| Formula | System | Theory | Remark | Shortest nonbonded distance from F of the adsorbed species to H of the substrate surface [Å] |
|---|---|---|---|---|
| hexafluorobutadiene adsorbed on amorphous Si3N4 with 4.3 NH2 and 4.3 NH per nm² | molecularly adsorbed at 0.86 per nm² | r2SCAN+rVV10 | one small patch, and a learned potential made the glass; the surface is metastable, as it has a lower form; at best metastable, as a reacted form is lower in r2SCAN+rVV10 | 2.30 |